A nanosheet of 2H-S2Sn (space group P-3m1) (N = 3 layers) was studied in PBEsol+D3(BJ), where its electron affinity equals 5.24 eV. In the lab, S2Sn (P-3m1) shows an electron affinity of 4.16 eV (single crystal, 300 K, slight surface contamination, possible band bending, XPS and IPES). The (100) face of B2CoFeLa (space group I-4m2) (t_film = 7.3 Å) was studied in PBEsol, where its work function equals 3.97 eV. Within HSE06, the (110) face of IrMgSc2 (space group Fm-3m) (t_film = 7.0 Å) (remark: doubtful: it includes the strain energy of another functional's geometry) is found to have a surface energy of 1.41 J/m². Ca4GeNb4Sn3 (space group Amm2) was studied in PET-MAD-S 1.6 (machine-learned potential), where its formation energy equals -0.41 eV per atom.